Compound; Symmetry; System; Method; Conduction-band effective mass [m₀]
Al2CaS4; I422; +1.6% [100] uniaxial strain, lateral dimensions fixed; DFT (LDA); 0.49
C10H9BrClNO2; P2_1; at a pressure of 2 GPa; HSE06+D3; 2.67
CO2; P42/mnm; -; rVV10; 0.71
ZnBa3O4; R-3c; -; AM05; 0.55